Computed values

- amorphous In-Ga-Zn-O (In:Ga:Zn = 2:3:1), Ga atom (bonded to 4 O; 3.76 Å from the defect) at an O vacancy (charge +2; the missing O was bonded to 1 In, 1 Ga and 1 Zn; nearest metals Zn at 1.7 Å, Ga at 1.9 Å, In at 2.3 Å, Ga at 3.5 Å and Ga at 3.8 Å): r²SCAN (remark: not checked against measurements; a learned potential made the glass; without the cell's charged background, about 0.2 eV higher per unit of positive charge; with the core hole its sign may differ) ΔE_B(Ga 1s, initial state) with respect to the pristine-film Ga average 0.25 eV, initial-state ΔBE(Ga 1s) vs. the same atom without the defect 0.12 eV
- amorphous In-Ga-Zn-O (In:Ga:Zn = 2:1:3), Ga atom (bonded to 4 O; 2.71 Å from the defect) at interstitial H (charge -1; as H on metal; nearest metals In at 1.9 Å, In at 2.5 Å, In at 2.5 Å, Zn at 2.5 Å and Ga at 2.7 Å): r²SCAN (remark: not checked against measurements; a learned potential made the glass; usually not the lowest form at this charge; without the cell's charged background, about 0.2 eV higher per unit of positive charge; with the core hole its sign may differ) ΔE_B(Ga 1s, initial state) with respect to the pristine-film Ga average 0.18 eV, initial-state ΔBE(Ga 1s) vs. the same atom without the defect -0.11 eV
- amorphous gallium-zinc oxide (5:1 Ga:Zn), Ga atom (with a share of the trapped electrons; neighbours O at 1.85, 1.90 and 1.95 Å; nearest metal Ga at 2.39 Å; 1.49 Å from the defect) at an O vacancy (charge 0; the missing O was bonded to 3 Ga; nearest metals Ga at 1.5 Å, Ga at 1.6 Å, Ga at 2.8 Å, Ga at 3.1 Å and Ga at 3.7 Å): r²SCAN (remark: not checked against measurements; a learned potential made the glass; with the core hole its sign may differ) ΔE_B(Ga 1s, initial state) with respect to the pristine-film Ga average 0.14 eV, initial-state ΔBE(Ga 1s) vs. the same atom without the defect 0.36 eV
- amorphous In-Ga-Zn-O (In:Ga:Zn = 3:1:1), Ga atom (bonded to 5 O; to 4 O without the defect; 2.74 Å from the defect) at interstitial H (charge -1; as a hydroxyl; nearest metals Ga at 2.5 Å, In at 2.7 Å, Ga at 2.7 Å, In at 2.9 Å and Ga at 3.1 Å): r²SCAN (remark: not checked against measurements; a learned potential made the glass; it may ionize in a larger cell; metals trap two of the electrons, and in HSE06 such forms are almost never as stable as charge +1; includes a lasting rearrangement of the glass; without the cell's charged background, about 0.2 eV higher per unit of positive charge; with the core hole its sign may differ) ΔE_B(Ga 1s, initial state) with respect to the pristine-film Ga average 0.15 eV, initial-state ΔBE(Ga 1s) vs. the same atom without the defect -0.42 eV
- amorphous indium-gallium oxide (1:2 In:Ga), Ga atom (bonded to 4 O; to 5 O without the defect; 2.52 Å from the defect) at an O vacancy holding one H (charge +1; as H on metal; the missing O was bonded to 1 In and 2 Ga; nearest metals Ga at 1.9 Å, In at 2.3 Å, Ga at 2.5 Å, Ga at 2.8 Å and Ga at 3.5 Å): r²SCAN (remark: not checked against measurements; a learned potential made the glass; without the cell's charged background, about 0.2 eV higher per unit of positive charge; with the core hole its sign may differ) ΔE_B(Ga 1s, initial state) with respect to the pristine-film Ga average 0.40 eV, initial-state ΔBE(Ga 1s) vs. the same atom without the defect 0.54 eV
- amorphous In-Ga-Zn-O (In:Ga:Zn = 1:1:4), Ga atom (bonded to 4 O; 3.66 Å from the defect) at interstitial H (charge -1; as a hydroxyl; nearest metals Zn at 2.4 Å, Ga at 2.6 Å, Zn at 2.6 Å, Ga at 2.7 Å and Zn at 2.8 Å): r²SCAN (remark: not checked against measurements; a learned potential made the glass; the structure isn't a minimum in HSE06; it may ionize in a larger cell; metals trap two of the electrons, and in HSE06 such forms are almost never as stable as charge +1; includes a lasting rearrangement of the glass; without the cell's charged background, about 0.2 eV higher per unit of positive charge; with the core hole its sign may differ) ΔE_B(Ga 1s, initial state) with respect to the pristine-film Ga average 0.24 eV, initial-state ΔBE(Ga 1s) vs. the same atom without the defect 0.05 eV
- amorphous indium-gallium oxide (1:5 In:Ga), Ga atom (bonded to 4 O; to 5 O without the defect; 1.87 Å from the defect) at an O vacancy (charge +2; the missing O was bonded to 3 Ga; nearest metals Ga at 1.9 Å, Ga at 2.2 Å, Ga at 2.8 Å, Ga at 3.0 Å and Ga at 3.3 Å): r²SCAN (remark: not checked against measurements; a learned potential made the glass; includes a lasting rearrangement of the glass; without the cell's charged background, about 0.2 eV higher per unit of positive charge; with the core hole its sign may differ) ΔE_B(Ga 1s, initial state) with respect to the pristine-film Ga average -0.44 eV, initial-state ΔBE(Ga 1s) vs. the same atom without the defect -0.57 eV
- amorphous In-Ga-Zn-O (In:Ga:Zn = 1:3:6), Ga atom (bonded to 4 O; 3.95 Å from the defect) at interstitial H (charge -1; as H on metal; nearest metals Zn at 1.7 Å, Zn at 1.9 Å, Zn at 2.0 Å, Zn at 3.1 Å and Zn at 3.4 Å): r²SCAN (remark: not checked against measurements; a learned potential made the glass; usually not the lowest form at this charge; includes a lasting rearrangement of the glass; without the cell's charged background, about 0.2 eV higher per unit of positive charge; with the core hole its sign may differ) ΔE_B(Ga 1s, initial state) with respect to the pristine-film Ga average 0.27 eV, initial-state ΔBE(Ga 1s) vs. the same atom without the defect 0.18 eV